Calculated properties

compound & space group & method & static refractive index n(0) & high-frequency dielectric constant & real part of the complex refractive index at 589 nm & Δn(λ → ∞) & birefringence at a wavelength of 589 nm & Abbe's number \\
\hline
LaBS3 & Pna21 & r²SCAN shifted to the HSE06 gap & 2.41 & 5.80 & 2.53 & 0.101 & 0.113 & 15 \\
MnC6O2N6H8 & C2/m & r²SCAN+rVV10 shifted to the HSE06 gap & 1.62 & 2.64 & 1.65 & 0.386 & 0.411 & 45 \\